Calculated properties

HSE06 gives V_O–H complex near the a-HfO2/a-InGaZn4O7 interface (a-InGaZn4O7 side of interface 1, d = 1.8 Å) (remark: one site in one model; a lower structure may be missing; the passivant doesn't stay bonded at the defect; its depth differs with its charge; not checked against measurements) a H binding energy relative to interstitial H 5.8 Å into a-InGaZn4O7, positive if bound, E_F at the VBM of a-InGaZn4O7 of 0.28 eV, a hydrogen binding energy with respect to interstitial H 5.8 Å into amorphous InGaZn4O7 (positive = bound), Fermi level in the middle of the amorphous InGaZn4O7 band gap of 0.28 eV and a hydrogen binding energy with respect to interstitial H 5.8 Å into amorphous InGaZn4O7 (positive = bound), Fermi level at the conduction-band minimum of amorphous InGaZn4O7 of 0.28 eV.